Formula & Case & Method & Remark & Quadrupole coupling C_Q of ¹⁷O [MHz] \\
\hline
low-density a-InGaZnO4 (ρ = 4.75 g/cm³) & O atom (bonded to 1 In and 2 Ga; 2.28 Å from the defect) at an O vacancy holding one H (charge +1; as H on metal; the missing O was bonded to 2 In and 1 Ga; nearest metals Ga at 1.8 Å, In at 2.3 Å, In at 2.4 Å, Ga at 3.3 Å and Zn at 3.4 Å) & HSE06 on r²SCAN geometries & such values missed their lab check; a learned potential made the glass & 6.72 \\